| compound | space group | case | theory | remark | electron affinity χ [eV] |
|---|---|---|---|---|---|
| CsRbOsO$_{4}$ | I$\bar{4}$ | (100)-oriented surface, thickness t = 13.2 Å | DFT-r2SCAN | - | 3.32 |
| SnGeTe$_{2}$ | Cm | (010)-oriented surface, thickness t = 10.7 Å | DFT-PBEsol | - | 4.21 |
| TiSn$_{2}$S$_{6}$ | R$\bar{3}$ | 2D sheet, 2L | MVS | doubtful: the cells may differ in a second way, such as a distortion that only some of them made, so their differences needn't come from the stated change | 6.37 |
| Hf$_{3}$S$_{2}$SeTe$_{3}$ | - | 2D sheet | DFT (LDA) | doubtful | 4.95 |